Bi2ScSbS3Te3 (Cm)
functional: PBE+D3(BJ)
average distance between each Sb atom and its closest neighbour: 2.619 Å
average distance between each Sc atom and its closest neighbour: 2.618 Å